DFT results

Crystal; Symmetry; System; Functional; Remark; Result
ScInTe3; Cmc2_1; missing scandium atom (v_Sc), growth conditions most conducive to defect formation; r2SCAN+rVV10 with HSE06 band edges; further charges may be stable; "formation energy with Fermi level at valence band top (charge +1) 1.63 eV; formation energy with Fermi level at valence band top (charge 0) 1.89 eV; formation energy with Fermi level at valence band top (charge -1) 2.12 eV; formation energy with Fermi level at valence band top (charge -2) 2.64 eV; formation energy with Fermi level at valence band top (charge -3) 3.04 eV"
4H-SiC; P6_3mc; cadmium-for-carbon substitution (Cd_C), 2b position, fractional coordinates 1/3, 2/3, 0.44; r2SCAN with HSE06 band edges; further charges may be stable; "transition level below conduction band (+1/0) 1.16 eV; transition level above valence band (0/-1) 2.75 eV; transition level below conduction band (0/-1) 0.39 eV"